{"formula": "2H-WSe2", "case": "niobium-on-tungsten substitution next to a nitrogen-on-selenium substitution, 2H phase, at the experimental lattice parameters, q = 0", "xc": "DFT-r2SCAN", "2-atom average of the Se net atomic charge (Bader) at 4.2 Å from the defect center [e]": -0.55, "Bader charge of one W atom 4.2 Å from the defect center [e]": 1.10}